First-principles data

tetragonal MoCoNi2 (space group I-4m2, tetragonal)
functional: r²SCAN
mean atoms-in-molecules (AIM) basin volume for Mo: 13.1 Å3
mean atoms-in-molecules (AIM) basin volume for Co: 11.0 Å3
mean atoms-in-molecules (AIM) basin volume for Ni: 11.2 Å3

orthorhombic RbPb2PuCl8 (space group Pmmm, orthorhombic)
functional: r²SCAN+rVV10
calculated bandgap: 0.91 eV

orthorhombic CaAu2F8 (space group Pnnm, orthorhombic)
functional: r²SCAN with spin–orbit coupling
VB spin splitting: 0.00 meV
α (VB spin splitting): 0.00 eV Å
spin-orbit-induced spin splitting in the conduction band: 0.00 meV
spin-splitting coefficient αCB: 0.00 eV Å

triclinic C15H13Br2MnN3 (space group P-1, triclinic)
functional: r²SCAN+rVV10
stiffness matrix element C45: 0.1 GPa
stiffness matrix element C46: -0.7 GPa
stiffness matrix element C56: 1.8 GPa

hexagonal ScMgIn (space group P-62m, hexagonal)
functional: r²SCAN
interband imaginary permittivity ε″ at 0.5 eV: 26
interband imaginary permittivity ε″ at 0.75 eV: 46
interband imaginary permittivity ε″ at 1 eV: 46
interband imaginary permittivity ε″ at 1.25 eV: 39
interband imaginary permittivity ε″ at 1.5 eV: 37
interband imaginary permittivity ε″ at 2 eV: 22

orthorhombic Y2Rh2Si3 (space group Cmcm, orthorhombic)
functional: HSE
calculated bandgap: 0.00 eV

HfTiInAl (space group P4mm)
functional: r²SCAN
stiffness matrix element C11: 188 GPa
stiffness matrix element C12: 75.4 GPa
stiffness matrix element C13: 69.3 GPa
stiffness matrix element C33: 181 GPa
stiffness matrix element C44: 86.3 GPa
stiffness matrix element C66: 42.1 GPa

orthorhombic MgPtAl3 (space group Pnma, orthorhombic)
functional: r²SCAN
DOS at the Fermi level (SOC included): 0.25 per eV per atom
cohesive energy with SOC: 4.08 eV/atom

tetragonal La6CoCl11 (space group P42/n, tetragonal)
functional: r²SCAN+rVV10
per-atom electron population of the occupied Cl(3p) states: 5.4
DOS-weighted average of E − E_VBM over occupied Cl 3p states: -5.31 eV

SbP2 (space group C2/m)
functional: r²SCAN+rVV10
calculated bandgap: 0.00 eV

orthorhombic MnCu5Zn6 (space group Immm, orthorhombic)
functional: r²SCAN
closest Cu–Zn contact distance: 2.53 Å
closest Mn–Zn contact distance: 2.64 Å

tetragonal FrPuO4 (space group P4/mmm, tetragonal)
functional: r²SCAN+U
formation energy: -2.30 eV/atom

tetragonal MgTi2Co2Ir2Al (space group P-4m2, tetragonal)
functional: r²SCAN
net magnetic moment μ: 0.00 μB per atom

cubic HfWFe4 (space group F-43m, cubic)
functional: r²SCAN
magnitude of ms(Hf) with SOC: 0.24 μ_B
magnitude of ms(Fe) with SOC: 2.50 μ_B
total spin mag. moment incl. SO coupling: 9.17 μB per formula unit

cubic TiV2Ru (space group F-43m, cubic)
functional: r²SCAN
mean-field critical temperature: 561 K

triclinic Pr2Mn3Sb4S12 (space group P-1, triclinic)
functional: r²SCAN
hole mass 8° off [1−10]: 1.6 mₑ
effective hole mass along a direction tilted 4° from the c axis: 3.4 mₑ
effective mass of holes at 27° to the bc-plane normal: 14 mₑ